Calculated properties

## MnNi2Cu (P4/mmm, tetragonal)
r2SCAN results
net magnetic moment μ: 1.19 μB per atom